Calculated properties

Task: estimate the r2SCAN molecular dynamics result for the recoil ejection of HfCl from the surface of amorphous HfO2 with 6.7 OH per nm², then modified (added HCl: 0.8 per nm²) (20.41 eV recoil of HfCl as a whole along the outward surface normal, 6 Hf-O bonds to the surface, Hf 3.26 Å below the highest atom, 1.19 nm² cell, 0 K, single trajectory, departing fragment = kicked atoms plus any ligands still attached, minus any atoms that broke away) (remark: may be off, as the trajectory didn't conserve energy well; a learned potential made the glass).
Answer: highest inward force on the departing fragment 8.51 eV/Å and fragment rise at F_max 0.79 Å

Task: estimate the r2SCAN molecular dynamics result for the recoil ejection of ZrF2 from the surface of fluorinated monoclinic ZrO2(001), with 7.5 bridging F per nm² (kick along the outward normal to the group ZrF2 as a whole with ligands that it shared with its neighbours, which has 4 Zr-O and 2 F-Zr bonds to the surface and whose Zr lies 1.14 Å below the highest atom, 1.07 nm² cell at 0 K, one trajectory after a recoil of 13.88 eV, the departing fragment being the kicked atoms with any ligands that hung on them, less any that have broken away).
Answer: highest inward force on the departing fragment 6.30 eV/Å and fragment rise at F_max 0.58 Å

Q: What does r2SCAN molecular dynamics give for the recoil ejection of Zn from the surface of rearranged form of fluorinated wurtzite ZnO(10-10), with F (kick along the outward normal to the Zn atom, which has 4 Zn-F and 1 Zn-O bonds to the surface and lies 1.34 Å below the highest atom, 1.34 nm² cell at 0 K, one trajectory after a recoil of 4.854 eV, the departing fragment being the kicked atoms with any ligands that hung on them, less any that have broken away) (remark: may be off, as the trajectory didn't conserve energy well)?
A: The highest inward force on the departing fragment is 3.63 eV/Å and the fragment rise at F_max is 0.46 Å.

Task: estimate the r2SCAN molecular dynamics result for the recoil ejection of AlF from the surface of rearranged form of amorphous Al2O3 with F, then modified (O replaced by 2 F: 5.4 per nm²) (kick along the outward normal to the group AlF as a whole with ligands that it shared with its neighbours, which has 1 Al-O, 3 Al-F and 1 F-Al bonds to the surface and whose Al lies 2.14 Å below the highest atom, 1.11 nm² cell at 0 K, one trajectory after a recoil of 13.33 eV, the departing fragment being the kicked atoms with any ligands that hung on them, less any that have broken away) (remark: a learned potential made the glass).
Answer: highest inward force on the departing fragment 5.74 eV/Å and fragment rise at F_max 0.53 Å

Task: estimate the r2SCAN molecular dynamics result for the recoil ejection of MoF from the surface of F-substituted monolayer MoS2 (8.6 F per nm² on S sites) (E_kick = 10.65 eV away from the surface along its normal, on MoF as a whole incl. bridging ligands, single run, 3 Mo-S, 2 Mo-F and 2 F-Mo anchoring bonds, Mo 1.90 Å below the topmost atom, 1.40 nm² cell, 0 K, fragment tracked as kicked atoms with attached ligands, dissociated ones removed).
Answer: highest inward force on the departing fragment 8.62 eV/Å and fragment rise at F_max 0.48 Å